Calculated properties

## AlCl$_{2}$(ads) → AlCl(ads) + Cl(ads) on RuAl(110) with mixed Al/Ru termination
harmonic transition-state theory on r2SCAN+rVV10//rev-vdW-DF2 results
remark: the same calculation in rev-vdW-DF2 missed its lab check on barriers; the slab's lower magnetic state isn't used
200 °C forward rate constant, log10(k/s⁻¹): 11.1
300 °C forward rate constant, log10(k/s⁻¹): 11.3
400 °C forward rate constant, log10(k/s⁻¹): 11.5
log10 k$_{b}$ (s⁻¹ per site, unit coverages) at 300 °C: 9.9

## (111) crystal plane of beta-phase PbF$_{2}$, as a surface, reaction Pb* + pyridine(g) → Pb(py)* (py = pyridine) at a top Pb atom (originally bonded to 7 F), 1.35 nm² cell
ωB97M-V//r2SCAN+rVV10 results
remark: not checked against measurements
reaction energy for uptake of the ligand: -0.62 eV

## rutile SnO$_{2}$, Co substitutional on Sn, net spin 3 μB at charge 0 and 4 μB at charge -1, in a metastable form at charge 0
HISS results
remark: such values missed their lab check
structural relaxation energy of the q = 0 state from the atomic positions of the q = -1 state: 0.81 eV
S$_{HR}$ in charge state 0, from the geometry of charge state -1: 16
effective phonon frequency ħΩ for charge state 0 in the 0/-1 configuration coordinate diagram: 43 meV
structural relaxation energy of the q = -1 state from the atomic positions of the q = 0 state: 1.04 eV
S$_{HR}$ in charge state -1, from the geometry of charge state 0: 20
effective phonon frequency ħΩ for charge state -1 in the 0/-1 configuration coordinate diagram: 48 meV

## monoclinic Ga$_{2}$O$_{3}$, Ca substitutional on Ga paired with the O vacancy, on the O site with 3 Ga neighbours at a mean 1.91 Å and the Ga site with 6 O neighbours at a mean 2.00 Å, net spin 0 μB at charge +1 and 1 μB at charge 0
HSE results
remark: one charge is never the lowest (negative U); one vibration describes it poorly; the host also self-traps holes; such barriers missed their lab check, and real ones can be far lower
classical hole capture barrier at charge 0 from the configuration coordinate diagram: 0.62 eV

## rutile TiO2 in P42/mnm, Tc on Ti's site, charge -1, spin 1, about D2h symmetry, nucleus: Tc with 6 O at 2.00 to 2.05 Å, part of the defect and with the most spin
HSE results
remark: transition-metal guests' couplings missed their lab check; the orbital term is left out, and may be large
⁹⁹Tc Fermi contact coupling: -383 MHz
⁹⁹Tc dipolar hyperfine constant b (A∥ = a + 2b): 59.4 MHz

## α-GaN, Li at an interstitial site, charge +1, C3v symmetry, local vibrational mode: the highest of 2, 2-fold degenerate, in a phonon gap
PBEsol at r2SCAN's lattice results
remark: its lab check passed, but had no case like this
harmonic vibrational wavenumber: 506 cm^-1

## amorphous phase of In-Ga-Zn-O with 1:3:2 cation stoichiometry, O atom (bonded to 1 In and 2 Ga at 1.86 to 2.24 Å), defect-free, quenched sample 8
r²SCAN results
remark: such values missed their lab check; a learned potential made the glass
C_Q (e²qQ/h) of ¹⁷O: 3.68 MHz
asymmetry η$_{Q}$ of the quadrupole coupling tensor: 0.67

## a-SiC:H with 42 at.% H (modeled as Si$_{40}$C$_{44}$H$_{60}$), reaction Si-Si + CH3OH → Si-OCH3 + H-Si of one molecule with one Si-Si bond, mean over 3 typical bonds
rev-vdW-DF2 on r2SCAN+rVV10 geometries results
remark: the same calculation in r2SCAN+rVV10 missed its lab check on reaction energies; the glass is a bond-switching model; many such bonds gave no path
reaction energy relative to the gas-phase molecule and the pristine glass (negative = exothermic): 0.86 eV

## BP (F-43m) at a substitutional O doping level of 6.7×10²⁰ cm⁻³ (P-site dopant fraction x = 1.56%), periodic array of neutral dopants, at the undoped r2SCAN lattice, site symmetry 3m, no spin-orbit coupling
LAK on r2SCAN geometries results
remark: not checked against measurements; one dopant per cell can't show mixed charge states
number of delocalized host-band carriers per dopant atom: 0.00

## adsorbed Co(CH$_{2}$CHCH$_{2}$)(CO)$_{3}$ on CoSi(100) (mixed Co/Si termination, H precoverage 15.4 nm⁻²), 1.56 nm² cell
rev-vdW-DF2 results
remark: this method missed its lab check on clean surfaces; an adsorbed state may be short-lived
E$_{ad}$ (negative = bound): -0.80 eV
change in adsorbate binding energy from the clean surface (positive = weakened, negative = strengthened): 1.20 eV

## Ge-doped polar orthorhombic Hf$_{0.75}$Zr$_{0.25}$O$_{2}$ (Pca2₁) with Ge on 6.25% of cation sites, stress-free, one quasi-random Hf23Zr7Ge2O64 cell, uniform polarization reversal through the tetragonal structure
GGA-PBEsol results
remark: the same calculation in r2SCAN+rVV10 missed its lab check; real films switch at far lower fields
ideal coercive field from the steepest point of the switching energy profile, forward: 10.3 MV/cm
intrinsic coercive field from max. dE/dP along the path, backward switching: 11.9 MV/cm

## amorphous phase of In-Ga-Zn-O with 5:1:3 cation stoichiometry, Ga atom (neighbours O at 1.88, 1.93, 1.97, 2.00, 2.02 and 2.22 Å; nearest metal Ga at 2.96 Å), defect-free, quenched sample 6
HSE06 ΔSCF on r2SCAN geometries results
remark: not checked against measurements; a learned potential made the glass
Ga 2p core-level binding energy shift relative to the Ga average in the defect-free film: -0.18 eV

## a-InGaO (In:Ga = 1:5), Ga atom (bonded to 4 O; 3.74 Å from the defect) at an O vacancy holding two H (charge +2; as one H on metal and a hydroxyl; the missing O was bonded to 3 Ga; nearest metals Ga at 1.9 Å, Ga at 1.9 Å, Ga at 3.1 Å, Ga at 3.8 Å and Ga at 3.9 Å)
HSE06 on r2SCAN geometries results
remark: such values missed their lab check; a learned potential made the glass
⁷¹Ga QCC (C_Q): 33.1 MHz

## near-interfacial O_i defect in an a-Hf$_{0.5}$Zr$_{0.5}$O$_{2}$/a-SiO$_{2}$ stack, 4.0 Å into the amorphous Hf0.5Zr0.5O2 from interface 1, bonded to 3 Hf + 1 O at charge +2, bonded to 1 Hf + 1 Si at charge -2
HSE results
remark: one site in one model; shallow levels aren't counted; includes a wider rearrangement of the stack; a charge that is stable in HSE06 wasn't tried in r2SCAN; the defect moves or rebonds away from this site; its depth differs with its charge
stable charge state q at E$_{F}$ = E$_{V}$ (amorphous Hf$_{0.5}$Zr$_{0.5}$O$_{2}$): 2 e
thermodynamically stable charge state for E$_{F}$ at the a-Hf$_{0.5}$Zr$_{0.5}$O$_{2}$ CBM: -2 e

## a-InZnO (In:Zn = 2:1), O atom (bonded to 3 In and 1 Zn; 3.19 Å from the defect) at an O vacancy (charge 0; the missing O was bonded to 3 In and 1 Zn; nearest metals In at 2.0 Å, In at 2.1 Å, In at 2.5 Å, Zn at 2.8 Å and In at 3.0 Å)
LAK on r2SCAN geometries results
remark: such values missed their lab check; a learned potential made the glass; it may ionize in a larger cell
C_Q (e²qQ/h) of ¹⁷O: 1.68 MHz

## N on O's site near the interface of amorphous HfO2 on amorphous SiO2, 0.7 Å into the amorphous HfO2 from interface 1, at a site bonded to 1 Hf + 1 Si
r²SCAN results
remark: one site in one model; not converged with the cell's size; the same calculation in HSE06 missed its lab check
effective correlation energy U (negative for negative-U behavior), charge state +1: 0.51 eV

## reaction Al(hfac)Cl* → Al(hfac)* + Cl* on Al/Cu-terminated η2-CuAl(001) (axes b < c < a), hfac: hexafluoroacetylacetonate
rev-vdW-DF2 results
transition-state Al–Cl bond length for the bond being broken: 3.28 Å
ν‡ (magnitude of the imaginary frequency, fixed slab): 20 cm^-1
q$_{Bader}$(ads) at the TS: -2.19 e
ZPE correction to E$_{a}$,fwd: -0.03 eV

## Si diffusion along the (11-24)[1-100] symmetric tilt grain boundary in hcp Ru
RPBE results
remark: the same calculation in r2SCAN missed its lab check
migration barrier of the Si_Ru–V_Ru complex in the [1-100] direction: 1.98 eV
migration barrier of the Si_Ru–V_Ru complex in the [22-4-3] direction: 1.35 eV
Si interstitial/interstitialcy migration energy, [1-100] direction: 2.45 eV
Si interstitial/interstitialcy migration energy, [22-4-3] direction: 2.03 eV

## amorphous In-Ga-Zn oxide (In:Ga:Zn = 1:2:1), Zn atom (bonded to 4 O at 1.91 to 2.10 Å), defect-free, quenched sample 6
HSE06 on r2SCAN geometries results
remark: such values missed their lab check; a learned potential made the glass
⁶⁷Zn quadrupolar coupling constant C_Q: 24.1 MHz

## Si–N scission by HF(aq) at Si(OH)$_{2}$-NH in cyclo-Si(OH)$_{2}$NH(SiH$_{2}$NH) (Si3N4 cluster model), 3 further explicit waters, etchant at 1 mol/L, direct path with no adduct
DLPNO-CCSD(T)/CBS//B3LYP-D4 plus ωB97M-V/SMD solvation results
remark: this method missed its lab check; the change with temperature is unreliable; ωB97M-V's Si-N barriers are far below those from measured etch rates
log10 of the pseudo-first-order Eyring rate constant per bond in s⁻¹ at 80 °C and 1 mol/L etchant: 7.2

## zinc blende InP, diffusion of interstitial Ni, path: the lowest for long-range travel, charge 0
r²SCAN results
migration barrier: 0.75 eV

## polar orthorhombic (Pca21) Hf0.75Zr0.25O2 with Al on 6.25% of the cation sites and compensating vacancies on 1.56% of the O sites, stress-free, one quasi-random Hf23Zr7Al2O63 cell, single domain, axis 1 the long one and 3 along the polarization as counted from fluorite
r2SCAN+rVV10 results
remark: not checked against measurements
piezoelectric stress constant e33: -1.43 C/m²
piezoelectric stress constant e31: -1.83 C/m²
piezoelectric stress constant e32: -1.65 C/m²
piezoelectric stress constant e15: -0.34 C/m²
piezoelectric stress constant e24: 0.87 C/m²

## gas-phase proton-transfer reaction WBr2F3 + HF → WBrF4 + HBr
transition-state theory with Eckart tunneling on CCSD(T)//ωB97X-D3(BJ) results
remark: the same calculation in ωB97M-V missed its lab check on rates; overstated, as the saddle lies below the reactants; strong spin-orbit coupling is left out; its basis overbinds saddles with such heavy atoms, so the barrier is probably too low
log10 of the high-pressure-limit rate constant (cm³ molecule⁻¹ s⁻¹) at 100 °C: -12.7
log10 of the high-pressure-limit rate constant (cm³ molecule⁻¹ s⁻¹) at 200 °C: -12.9
log10 of the high-pressure-limit rate constant (cm³ molecule⁻¹ s⁻¹) at 300 °C: -13.0
log10 of the high-pressure-limit rate constant (cm³ molecule⁻¹ s⁻¹) at 400 °C: -13.0

## a-InGaZnO$_{4}$ model prepared by cooling at 270 K/ps, In atom (bonded to 5 O; 2.60 Å from the defect) at interstitial H (charge +1; as a hydroxyl; nearest metals Zn at 2.6 Å, In at 2.6 Å, In at 2.7 Å, Zn at 2.9 Å and Ga at 3.2 Å)
r²SCAN results
remark: not checked against measurements; a learned potential made the glass; includes a lasting rearrangement of the glass; without the cell's charged background, about 0.2 eV higher per unit of positive charge; with the core hole its sign may differ
initial-state contribution to the In 1s binding energy shift from the average over In atoms in the defect-free film: 0.55 eV
initial-state ΔBE(In 1s) vs. the same atom without the defect: 0.05 eV

## H_Cu in Cu(110) (site depth 1.2 Å), H sits at the side of the vacancy, whose formation is included
RPBE on rescaled rev-vdW-DF2 geometries results
remark: the same calculation in rev-vdW-DF2 missed its lab check on pure metals; metastable, as a structure with a displaced host atom lies lower
E$_{subst}$(H_Cu) relative to ½ H$_{2}$(g) and Cu(s): 0.89 eV
seg. energy (ref. like site at depth 3.7 Å, negative favors this site): -0.42 eV

## Si-O scission by HF with H$_{3}$PO$_{4}$ (aqueous, SiO$_{2}$ modeled as the cluster Si(OSiH$_{3}$)$_{3}$-OSiH$_{3}$), 3 further explicit waters, etchant at 1 mol/L, its parts already together, associative path
ωB97M-V/SMD//B3LYP-D4 results
remark: this method missed its lab check; the change with temperature is unreliable
Δ‡G at 80 °C (greatest increase from the reactants or any preceding local minimum): 84.1 kJ mol⁻¹
decadic logarithm of the Eyring–Polanyi rate per bond in s⁻¹ at 80 °C with the pre-formed etchant complex at 1 mol dm⁻³: 0.4
Δ‡G at 160 °C (greatest increase from the reactants or any preceding local minimum): 104.0 kJ mol⁻¹
decadic logarithm of the Eyring–Polanyi rate per bond in s⁻¹ at 160 °C with the pre-formed etchant complex at 1 mol dm⁻³: 0.4

## ZrC in Fm-3m, Fe diffusion by exchange with a vacancy, on C's site, paired with a vacancy of C
PBEsol on r2SCAN geometries results
remark: the same calculation in r2SCAN missed its lab check
Q at fixed vacancy concentration: 1.59 eV

## layered hexagonal (held flat) AlN with Mg on 25% of the cation sites and Hf on 25% of the cation sites, with the dopants confined to every second basal plane, stress-free, Al24Mg12Hf12N48 cell
GGA-PBEsol results
remark: not checked against measurements
relative energy (wurtzite phase = 0): 28.4 meV per formula unit

## TiSi$_{2}$ in Cmcm, Mn diffusion by exchange with a vacancy, on Ti's site, paired with a vacancy of Ti, axes a < c < b, rich limits set by the pure elements or spontaneous vacancies, ignoring other compounds
RPBE on r2SCAN geometries results
remark: the same calculation in r2SCAN missed its lab check; an upper bound; diffusion in real samples may be far faster
activation energy for diffusion including vacancy formation in the titanium-rich limit: 6.55 eV
activation energy for diffusion including vacancy formation in the silicon-rich limit: 5.17 eV

## gaseous Hf(NH2)(NMe2), name: amido(dimethylamido)hafnium
binary-encounter-Bethe (BEB) theory on G0W0 levels//ωB97X-D3(BJ) results
remark: not checked against measurements
electron-impact total ionization cross section (TICS) at 8 eV: 1.17 Å²
electron-impact total ionization cross section (TICS) at 10 eV: 2.48 Å²
electron-impact total ionization cross section (TICS) at 12 eV: 3.91 Å²
electron-impact total ionization cross section (TICS) at 15 eV: 6.04 Å²
electron-impact total ionization cross section (TICS) at 20 eV: 9.71 Å²
electron-impact total ionization cross section (TICS) at 30 eV: 14.4 Å²

## gas-phase reaction between Al(CH$_{3}$)$_{2}$Cl and atomic Br yielding Al(CH$_{2}$)(CH$_{3}$)Cl and HBr by abstraction
transition-state theory with Eckart tunneling on ωB97M-V//ωB97X-D3(BJ) results
remark: the pair may be trapped as a complex
high-pressure-limit log₁₀(reaction efficiency per collision) at 100 °C: -8.2
high-pressure-limit log₁₀(reaction efficiency per collision) at 200 °C: -6.9
high-pressure-limit log₁₀(reaction efficiency per collision) at 300 °C: -6.0
high-pressure-limit log₁₀(reaction efficiency per collision) at 400 °C: -5.4

## subsurface S_i in Ti(0001), 1.9 S atoms/nm², most stable site 2.15 to 4.3 Å deep
rev-vdW-DF2 results
remark: this method missed its lab check on pure metals; magnetic, but relaxed without spin
absorption energy (μ_S = E(H$_{2}$S) − E(H$_{2}$), gas-phase references, exothermic negative): -2.36 eV
energy relative to adsorbed S: 1.10 eV